PBEsol run on Hf4GaAsN2 in P-6m2, (11-20) surface, 4.9 Å film finished: surface energy = 1.94 J/m2
PBEsol run on Sc2NO in R-3m, rhombohedral finished: density of states within about 0.4 eV of the Fermi level = 0.254 states/eV per atom
LDA run on Sr3ScTa2O9 in P-3m1, trigonal, neutral scandium antisite on the strontium site (site 1 of 2), vs. pure elements, 30 atoms/cell (remark: doubtful: it includes the strain energy of another functional's geometry) finished: formation energy = 3.62 eV
HSE06 run on (010) La3Co2Ge4 surface in C2/m, monoclinic, film 4.2 angstroms in thickness finished: theoretical band gap = 0.00 eV
LDA+U run on (001) Co4InO8 surface in F-43m, cubic, film 8.1 angstroms in thickness finished: density of states within about 0.2 eV of the Fermi level = 0.304 states/eV per atom, spin polarisation near the Fermi level = 99.99 %, largest spin moment on one atom = 1.489 μB
r2SCAN run on Nb6Mo5Ge in Immm, orthorhombic finished: formation energy = -0.16 eV/atom
HSE06 run on (110) Ti2Fe surface in I4/mmm, tetragonal, film 10.4 angstroms in thickness finished: density of states within about 0.2 eV of the Fermi level = 0.463 states/eV per atom
WC run on Ti4Pt3 in R-3, rhombohedral finished: density of states within about 0.4 eV of the Fermi level = 1.048 states/eV per atom
PBEsol run on Rb2TeO2F4, slab cut parallel to the (110) plane, ~10 Å thick ({10-10} of the parent hexagonal lattice), outermost Rb replaced by K finished: ionization energy = 6.18 eV
r²SCAN+SOC run on Ti5Ru8Al3 in P2/m, Ga substituting for Al (site 2 of 2), 1 in 6 finished: density of states within about 0.4 eV of the Fermi level = 0.407 states/eV per atom
PET-OMat-S (machine-learned potential) run on Sn4RuP4 in P1, triclinic finished: shear modulus (Hill average) = 46.90 GPa, Young's modulus (Hill average) = 117.3 GPa, highest zone-centre vibration of the computed cell = 345.4 cm⁻¹, Poisson's ratio (Hill average) = 0.251, longitudinal speed of sound in a polycrystal = 4.962 km/s, transverse speed of sound in a polycrystal = 2.863 km/s
HSE06 run on Nb2MoN3 in P-6m2, hexagonal, neutral vacancy on the molybdenum sublattice, calculated in a cell of 48 atoms finished: density of states within about 0.4 eV of the Fermi level = 0.241 states/eV per atom
r2SCAN run on Yb2Sn in P63/mmc, hexagonal finished: density of states within about 0.4 eV of the Fermi level = 0.115 states/eV per atom
vdW-DF2 run on CdHg5S2Te4 in P3m1, trigonal, tellurium-site antimony (site 3 of 4), on 1 of 12 sublattice sites finished: substitution energy = 0.79 eV
r2SCAN run on (100) In2Te surface in Cmcm, orthorhombic, film 8.7 angstroms in thickness finished: density of states within about 0.2 eV of the Fermi level = 0.326 states/eV per atom
BLYP run on Fr2GeP2 in Ibam, orthorhombic, neutral germanium self-interstitial, vs. pure elements, 30 atoms/cell (remark: doubtful: it includes the strain energy of another functional's geometry) finished: formation energy = 1.96 eV
PBEsol run on double perovskite Ba2YSbO6 in Fm-3m, Hf substituting for Y, 1 in 4 (remark: doubtful) finished: net spin moment of the cell = 0.554 μB, largest spin moment on one atom = 0.028 μB
HSE06 run on Pb3SeTe2 in Pmmn, (010) surface, 9.5 Å film finished: ionization energy = 4.79 eV
HSE06 run on Cr2TiO4 in C2/c, monoclinic, neutral titanium antisite on the chromium site, calculated in a cell of 28 atoms finished: mean outward shift of the defect site's first shell of neighbours = 0.022 Å, largest shift of a host atom = 0.068 Å
HSE06 run on (010) Ta3W2Mo3 surface in Immm, orthorhombic, film 11.2 angstroms in thickness (remark: doubtful: it includes the strain energy of another functional's geometry) finished: surface energy = 3.25 J/m2
r2SCAN run on (010) TaVWSi6 surface in Fmm2, orthorhombic, film 7.9 angstroms in thickness finished: work function = 4.33 eV
SevenNet-l3i5 (machine-learned potential) run on Ga5AlAs2Sb4 in Cm, monoclinic, neutral vacancy on the arsenic sublattice (next to 4 Ga), vs. pure elements, 36 atoms/cell (remark: doubtful: a label or description may not fit the structure that was computed) finished: formation energy = 2.04 eV
r2SCAN run on YZr3N4 in Cmmm, orthorhombic, neutral vacancy on the nitrogen sublattice (next to 2 Y and 4 Zr), vs. pure elements, 32 atoms/cell finished: formation energy = 4.08 eV
LDA run on (001) CaCoF4 surface in I41/a, tetragonal, film 10.9 angstroms in thickness (remark: doubtful: it includes the strain energy of another functional's geometry) finished: surface energy = 0.76 J/m2